Simulation summary

gaseous CrF5⁻, triplet, anion of: chromium pentafluoride
functional: ωB97X-D3(BJ)
shortest center-to-ligand Cr-F distance: 1.734 Å
largest Cr–F separation between centre and ligand: 1.833 Å
min ∠F-Cr-F: 90 degrees
largest F–Cr–F bond angle: 180 degrees